First-principles data

| Crystal | Space group | Method | Free-carrier plasma energy [eV] |
|---|---|---|---|
| ScGe2 | Cmcm | r²SCAN, from the optical spectrum | 5.60 |
| Ti4GeN3 | P63/mmc | r²SCAN, from the optical spectrum | 4.33 |
| SnAc3Se2 | C2/c | r²SCAN+rVV10, from the optical spectrum | 3.19 |
| Sn7Sc3 | Cmmm | r²SCAN, from the optical spectrum | 3.98 |
| AgPd5P | P4/mmm | r²SCAN, from the optical spectrum | 4.99 |
| InCuPr | P-62m | r²SCAN+rVV10, from the optical spectrum | 2.85 |
| AlTi3N | Pm-3m | r²SCAN, from the optical spectrum | 2.14 |
| AlCr3C2 | P63/mmc | r²SCAN, from the optical spectrum | 3.19 |
| Ba7In3O2 | Cmmm | r²SCAN+rVV10, from the optical spectrum | 1.78 |
| La5SiTe4 | I4/m | r²SCAN, from the optical spectrum | 3.76 |
| Ga2Pd5Ge | Pbam | r²SCAN, from the optical spectrum | 4.37 |
| 1T-ZrTe2 | P-3m1 | r²SCAN+rVV10, from the optical spectrum | 1.67 |
| Hf3SiC | Cmcm | r²SCAN+rVV10, from the optical spectrum | 4.10 |
| IrTi5 | Cmmm | r²SCAN+D4, from the optical spectrum | 2.77 |
| InZr4C3 | P63/mmc | r²SCAN, from the optical spectrum | 3.09 |
| YUB8 | Cmmm | r²SCAN, from the optical spectrum | 2.07 |